First-principles data

Calculations on NiMo (space group Pm-3m) with GGA-PBE yield an enthalpy of formation of 0.28 eV/atom.
Calculations on ordered Zn0.5Hg0.5Se (space group P3m1, trigonal) with GGA-PBE yield an enthalpy of formation of -0.44 eV/atom.
With DFT-LDA, we obtain for B2 OsTi a near-Fermi-level density of states (DOS, window half-width ≈ 0.2 eV) of 0.219 states/eV per atom, a direction-averaged ω_p of 4.927 eV and a direction-averaged resistivity scaling figure of merit (ρ_0λ) of 16.65 10⁻¹⁶ Ω m².
With PET-MAD-S 1.6 (machine-learned potential), we obtain for B2AsSb (space group P-4m2, tetragonal) a min. optical phonon freq. at Γ (imag. as negative) of 158.5 cm-1.